- tetragonal AlB₄N₅ (space group I4̄): LDA (remark: doubtful: it includes the strain energy of another functional's geometry) E_f -1.7 eV/atom
- tetragonal C₆H₈FNO₂ (space group P4₁): r2SCAN+D3(BJ) (remark: doubtful: the cell isn't fully relaxed) E_f -0.3 eV/atom
- rhombohedral MgSn₄Se₅ (space group R3̄m): PBEsol E_f -0.6 eV/atom
- orthorhombic Fe₅MnNi₆ (space group Immm): TM (remark: doubtful: it includes the strain energy of another functional's geometry) E_f 0.0 eV/atom